| Formula | Space group | expt. | Functional | Result |
|---|---|---|---|---|
| Ge2 Pt3 Sn1 Ti3 | I$\bar{4}$m2, tetragonal | - | r²SCAN | crystallographic density D$_{x}$ 10.03 g/cm³; mean distance to the closest neighbouring atom 2.589 Å; lattice parameter along the a axis 4.266 Å; c 18.07 Å; average distance from the Sn site to its 4 nearest neighbors 2.666 Å |
| Rb2PdOSe | Imm2 | - | r²SCAN | crystallographic density D$_{x}$ 5.141 g/cm³; mean distance to the closest neighbouring atom 2.495 Å; lattice parameter along the a axis 3.425 Å; b lattice parameter 9.908 Å; c 7.088 Å; average distance from the O site to its 2 nearest neighbors 2.179 Å |
| Cu3Si | I4/mmm | - | r²SCAN | crystallographic density D$_{x}$ 7.832 g/cm³; mean distance to the closest neighbouring atom 2.536 Å; lattice parameter along the a axis 3.604 Å; c 7.139 Å; average distance from the Si site to its 12 nearest neighbors 2.541 Å |
| Ir1 Pd3 Ru2 Zn6 | Cmmm, orthorhombic | - | r²SCAN | crystallographic density D$_{x}$ 11.22 g/cm³; mean distance to the closest neighbouring atom 2.587 Å; lattice parameter along the a axis 4.251 Å; b lattice parameter 12.75 Å; c 6.041 Å; mean interatomic distance between iridium and its 8 nearest neighbouring atoms 2.586 Å |
| molybdenum trioxide | P$\bar{4}$2$_{1}$m, tetragonal | MoO3 (molybdite, Pnma): density 4.72 g/cm³ (calculated from X-ray cell) | HSE06 | crystallographic density D$_{x}$ 4.249 g/cm³; mean distance to the closest neighbouring atom 1.730 Å; lattice parameter along the a axis 7.532 Å; c 3.967 Å; mean interatomic distance between molybdenum and its 6 nearest neighbouring atoms 1.941 Å |
| Mg1 O4 Rb2 Si1 | I$\bar{4}$2m, tetragonal | - | HSE06 | crystallographic density D$_{x}$ 3.712 g/cm³; mean distance to the closest neighbouring atom 1.988 Å; lattice parameter along the a axis 6.820 Å; c 5.527 Å; mean first-shell distance at the O site 1.662 Å |
| ordered CdS$_{0.4}$Te$_{0.6}$ | R3m, rhombohedral | - | r²SCAN | crystallographic density D$_{x}$ 5.390 g/cm³; mean distance to the closest neighbouring atom 2.662 Å; lattice parameter along the a axis 4.442 Å; c 54.58 Å; average distance from the Cd site to its 4 nearest neighbors 2.728 Å |
| Sn2PdTeS4Se | P1 | - | r2SCAN+D3(BJ) | crystallographic density D$_{x}$ 5.311 g/cm³; mean distance to the closest neighbouring atom 2.483 Å; lattice parameter along the a axis 6.387 Å; b lattice parameter 6.399 Å; c 6.976 Å; average distance from the Sn site to its 6 nearest neighbors 2.647 Å |